[r²SCAN+rVV10//rev-vdW-DF2] reaction HfCp2Cl2* → HfCpCl2* + (Cp)* on Si-terminated HfSi(210) (axes b < c < a) (remark: this method puts whole depositions too far uphill): surface reaction energy ΔE, each adsorbate in its own cell = -0.79 eV
[harmonic transition-state theory on RPBE//rev-vdW-DF2] Si3H8* → SiH3SiH2SiH2* + H* on Ni-precovered, Si-terminated NiSi2(111) (15.6 Ni/nm²), 1.15 nm² cell: log10 of the reaction probability per incident gas molecule at 300 °C = 0.0
[r2SCAN meta-GGA] In-Ga-Zn oxide (amorphous, 10:1:1 metal atomic ratio), In atom (bonded to 5 O; 3.15 Å from the defect) at interstitial H (charge +1; as a hydroxyl; nearest metals In at 2.4 Å, In at 2.6 Å, In at 2.7 Å, In at 2.8 Å and In at 3.1 Å) (remark: not checked against measurements; a learned potential made the glass; without the cell's charged background, about 0.2 eV higher per unit of positive charge; with the core hole its sign may differ): initial-state In 1s binding energy relative to the average for indium in the defect-free film = 0.46 eV, initial-state In 1s core-level shift (CLS) from the same atom's binding energy in the pristine structure = 0.12 eV
[r2SCAN meta-GGA] In-Ga-Zn oxide (amorphous, 3:2:1 metal atomic ratio), O atom (bonded to 2 In and 1 Ga; to 2 In and 2 Ga without the defect; 2.69 Å from the defect) at an O vacancy holding one H (charge -1; as H on metal; the missing O was bonded to 1 In, 1 Ga and 1 Zn; nearest metals Zn at 1.9 Å, Ga at 1.9 Å, In at 2.2 Å, Ga at 3.2 Å and In at 3.7 Å) (remark: not checked against measurements; a learned potential made the glass; metals trap two of the electrons, and in HSE06 such forms are almost never as stable as charge +1; without the cell's charged background, about 0.2 eV higher per unit of positive charge; with the core hole its sign may differ): initial-state O 1s binding energy relative to the average for oxygen in the defect-free film = -0.52 eV, initial-state O 1s core-level shift (CLS) from the same atom's binding energy in the pristine structure = -0.50 eV
[ωB97X-D3(BJ)] gaseous ScCl2(NMe2), name: dichloro(dimethylamido)scandium: centre-to-ligand Sc–Cl distance = 2.312 angstrom, d(Sc–N) = 1.930 angstrom, Cl–Sc–Cl valence angle = 127 °, bond angle ∠(Cl–Sc–N) = 116 °
[ωB97M-V/SMD//B3LYP-D4] Ge–O bond cleavage in Ge(OH)3-OGe(OH)3 (a cluster model of GeO2) by F⁻ in aqueous solution, no further explicit waters, etchant at 1 mol/L, associative path (remark: this method missed its lab check; the vibrations don't confirm a saddle; with so few waters the barrier may be far off): Gibbs free energy barrier at 25 °C (largest rise from the reactants or any preceding minimum) = 62.7 kJ/mol, common logarithm of the transition-state theory (TST) rate per bond per second in 1 molar etchant at 25 °C = 1.8
[r²SCAN ΔSCF on r²SCAN+rVV10 geometries] clean hexagonal La2O3(0001), surface O atom (bonded to 4 La; 0.7 Å below the adsorbate-free surface's top heavy atom) beside intact adsorbed hexafluoroacetylacetone (enol), coverage 0.83 per nm² (remark: its lab check passed, but had no case like this; a little less sure, as it converged slowly): O 1s binding energy (referenced to the vacuum level of the adsorbate-free surface, calibrated to one measured line) = 533.05 eV
[r²SCAN ΔSCF on r²SCAN+rVV10 geometries] AlN (0001) face with adsorbed fluorine (F/top-layer Al atomic ratio = 0.75), surface F atom (bonded to Al; accepting an H bond from Br; 0.1 Å below the adsorbate-free surface's top heavy atom) beside intact adsorbed HBr, coverage 1.00 per nm² (remark: its lab check passed, but had no case like this; the slab has an unscreened polarization field; the slab's own field lowers the top's lines by roughly 0.55 eV against the substrate's; at best metastable, as a reacted form is lower; a bond of the surface opens): F 1s binding energy (referenced to the vacuum level of the adsorbate-free surface, calibrated to one measured line) = 691.38 eV
[r²SCAN on HSE06 geometries] rutile GeO2 in P42/mnm, Cr_Ge defect, charge 0, spin 1, about D2h symmetry, nucleus: O with 3 Ge at 1.87 to 1.91 Å, 3.45 Å from the atom with the most spin, mean of 4 alike (remark: in a test radical the isotropic part was over 25% off the all-electron value): a_iso(¹⁷O) = -2.79 MHz, anisotropic ¹⁷O hyperfine coupling constant b (A∥ = a + 2b) = -0.44 MHz
[ωB97M-V/SMD//B3LYP-D4 with no outer waters] aqueous conversion of [Ce(C10H13N2O8)(H2O)2] (distorted dodecahedral, doublet, ligand bound by 2 amine N and 4 carboxyl O, protonated at carboxyl O) to [Ce(C10H13N2O8)] (octahedral, doublet, ligand bound by 2 amine N and 4 carboxyl O, protonated at carboxyl O), balanced by liquid water; ligand, in any protonation state: ethylenediaminetetraacetate (remark: not checked against measurements): standard ΔG at 25 °C = 17.1 kJ/mol
[r²SCAN+rVV10] monolayer 1T-ZrS2 (remark: a thin slab's edges, which may be those of its other face): valence band maximum relative to the vacuum level = -6.80 eV, conduction band minimum relative to the vacuum level = -5.26 eV
[PBEsol ΔSCF on r²SCAN+rVV10 geometries] bare TiSi2 (001) substrate (C54 phase), C atom (bonded to 3 H and C; 3.2 Å above the adsorbate-free surface's top heavy atom; one of 5 alike) of intact adsorbed W(NtBu)2(NMe2)2, coverage 0.64 per nm² (remark: its lab check passed, but had no case like this; the thin slab distorts; the surface is metastable, as it has a lower form; partly dissociated, with a bond stretched by over 18%; a bond of the surface opens): C 1s core-level binding energy (CLBE, Fermi-level reference, aligned to one measured peak) = 284.45 eV
[harmonic transition-state theory on r²SCAN+rVV10//rev-vdW-DF2] decomposition of adsorbed Rh(PF3)2 to adsorbed Rh(PF3) and adsorbed PF3 on the Rh(100) surface (remark: the same calculation in rev-vdW-DF2 missed its lab check on barriers; a ligand is bound by another atom than usual; an earlier saddle may be higher): base-10 logarithm of the forward reaction rate constant in s⁻¹ at 200 °C = 9.9, base-10 logarithm of the forward reaction rate constant in s⁻¹ at 300 °C = 10.3, base-10 logarithm of the forward reaction rate constant in s⁻¹ at 400 °C = 10.7, log10 of the backward rate constant in site⁻¹ s⁻¹ at 300 °C and unit coverages = 9.9
[HSE06 on r²SCAN geometries] amorphous In-Zn oxide (In:Zn = 5:1), In atom (bonded to 5 O; to 6 O without the defect; 2.20 Å from the defect) at an O vacancy (charge +2; the missing O was bonded to 3 In and 1 Zn; nearest metals In at 2.2 Å, In at 2.3 Å, Zn at 2.7 Å, In at 2.7 Å and In at 3.4 Å) (remark: such values missed their lab check, which had only other elements; a learned potential made the glass): ¹¹⁵In quadrupolar coupling constant C_Q = -204 MHz
[r2SCAN meta-GGA] Pd2Si in P-62m, Co dissolved, rich limits set by the pure elements or spontaneous vacancies, ignoring other compounds (remark: this method missed its lab check; this route is in doubt): Q (V_Pd mechanism, equilibrium, Pd-rich, from the most stable site) = 3.56 eV, Si-rich equilibrium activation enthalpy of diffusion via V_Pd, with its most stable site as the zero of energy = 1.51 eV
[RPBE//rev-vdW-DF2] CH3-precovered (5.6 nm⁻²), Al-terminated RuAl(100) with adsorbed RuF5, 1.07 nm² cell (remark: the same calculation in rev-vdW-DF2 missed its lab check on clean surfaces; the layer rearranges into a higher form than its reference, and a lower one may exist): E_ads (negative if bound) = -5.47 eV